SrAl2TiO6 (R32) | GGA-PBEsol | enthalpy of formation: -2.86 eV atom⁻¹
MgCd2ZnO4 (Cm), pressurized to 15 GPa | GGA-PBEsol | calculated energy gap: 0.17 eV
PbSnO2 (P4/nmm) | DFT-LDA | electron effective mass m*: 0.31 m0
Na2Cd3Se4 (P-43m) | GGA-PBEsol (remark: doubtful) | ε(0): 10.1
MoReS4, two-dimensional structure, uniaxially strained by +1% along a shortest lattice vector | GGA-PBEsol | a-axis length: 3.115 Å | b-axis lattice constant: 5.449 Å | average nearest-neighbour interatomic distance: 2.377 Å | thickness d from the bottommost to the topmost atom: 3.274 Å | d_min(Re–first shell): 2.359 Å | maximum distance from Re to its first-shell neighbors: 2.396 Å
YCu4Al8 (I4/mmm), +2% biaxial strain in the (100) plane, other dimensions held | SevenNet-l3i5 (machine-learned potential) | total energy per atom referenced to zero strain: 8.584 meV atom⁻¹ | half-trace of the in-plane stress tensor (compression negative): 4.292 GPa
Al2PAs (P3m1), under biaxial strain of +2% in the (0001) plane | GW (G0W0@PBEsol) | calculated smallest direct gap: 2.695 eV
zinc-blende AlAs (F-43m), -1.2% uniaxial strain along [001] | GGA-PBE | ε(0): 11.5 [measured: unstrained AlAs (F-43m): static permittivity = 10.06 (300 K)]